Simulation summary

Crystal; Space group; Theory; Lattice parameter a [Å]; c lattice constant [Å]
tetragonal RhNiCu6; P4/mmm; DFT (r2SCAN); 3.600; 7.189